First-principles data

crystal & symmetry & theory & remark & energy per atom referenced to the R3m-ordered phase with 33% unlike pairs [meV atom⁻¹] \\
\hline
monoclinic Bi1 K1 S1 Te1 & Cm & WC & doubtful: it includes the strain energy of another functional's geometry & 99.61 \\